DFT results

| Crystal | System | Method | Remark | Result |
|---|---|---|---|---|
| bare Mo(110) | surface Mo atom (bonded to H and 10 Mo, and to C of the adsorbate; level with the adsorbate-free surface's top heavy atom; one of 4 alike) beside intact adsorbed HfCp2Me2, coverage 0.89 per nm² | r2SCAN on r2SCAN+rVV10 geometries | partly dissociated, with a bond stretched by over 18%; at best metastable, as a reacted form is lower | Bader atomic charge q(Mo) in the electronic ground state 0.09 e; atoms-in-molecules (AIM) charge on Mo with the core vacancy present and its charge counted -0.35 e; range of initial-state Mo 3d5/2 core-level shifts among like atoms (max − min) 0.09 eV |
| bare, unpassivated (100) TiN | Mo atom (bonded to 6 F, and to N of the surface) of intact adsorbed MoF6, adsorbed at an areal density of 0.86/nm² | r2SCAN on r2SCAN+rVV10 geometries | - | Bader atomic charge q(Mo) in the electronic ground state 2.31 e; atoms-in-molecules (AIM) charge on Mo with the core vacancy present and its charge counted 1.95 e; gain in QTAIM electron population of the adsorbate due to the core hole (exaggerates the charge transfer) 1.15 |
| interstitial Mo impurity in hydrogenated silicon carbonitride dielectric (amorphous SiCN:H, [H] = 39 at.%) | +1 charge state, average over supercells | DFT-r2SCAN | the glass is a bond-switching model | Bader net charge q$_{B}$ of Mo at the initial site of the migration path 1.00 e; net spin moment at the initial site of the migration path 1.5 μB; nearest-neighbour distance of Mo in the initial state of migration 1.73 Å; distortion energy of the amorphous matrix in the initial state of migration 4.83 eV |
| pristine am-InGaZnO$_{4}$ surface | Mo atom (in ClMoO2; bonded to 2 O and Cl, and to O of the surface) of reacted MoO2Cl2 (split into ClMoO2 (on Ga and O) and Cl (on Zn)), adsorbed at an areal density of 0.86/nm² | r2SCAN on r2SCAN+rVV10 geometries | one small patch, and a learned potential made the glass; other products may be lower; less sure, as electrons probably drifted into a level that the hole pulls down | atoms-in-molecules (AIM) charge on Mo with the core vacancy present and its charge counted 2.22 e; gain in QTAIM electron population of the adsorbate due to the core hole (exaggerates the charge transfer) 0.66 |
| interstitial Mo in amorphous GeSe$_{2}$ | charge state q = 0, lowest-energy site per supercell, averaged over supercells | DFT-r2SCAN | a learned potential made the glass; the guest binds to a flaw of the glass in some cells | QTAIM charge of Mo 1.15 e; net spin magnetization 0.7 μB |
| interstitial Mo in amorphous Ni$_{55}$W$_{45}$ | optimized from starting points in the largest free-volume pockets, avg. over sites | DFT-r2SCAN | a learned potential made the glass | Bader partial charge of molybdenum at rest, not at the saddle point 0.34 e; volume enclosed by the zero-flux surfaces around Mo at its equilibrium site 14.4 Å3; m_Mo at the local minimum 0.0 μB; minimum interatomic distance to Mo at its resting site 2.50 Å |